Computed values

Formula & Space group & System & Theory & Remark & Result \\
\hline
ordered Sb2S1.5Te1.5 & Cm & sheet, 1 layer & r2SCAN+D4 & doubtful & conduction band minimum below the vacuum level 4.84 eV \\
B6N5P & R3 & neutral B vacancy (V_B) (site 4 of 4), 48-atom cell & mBJ & - & net spin magnetization integrated over the cell 3 Bohr magnetons; largest atomic spin magnetic moment 0.482 Bohr magnetons \\